We ran HSE06 ΔSCF on r2SCAN+rVV10 geometries on a Cl atom (bonded to Al) of intact adsorbed AlMe2Cl on α-cristobalite SiO2(101) slab with a surface F density of 4.9 atoms/nm² (surface coverage 0.61 nm⁻²) (remark: not checked against measurements) and found that its core-level Cl 2p3/2 binding-energy shift (relative to Cl bonded to Al in gaseous AlMe2Cl) is -0.76 eV.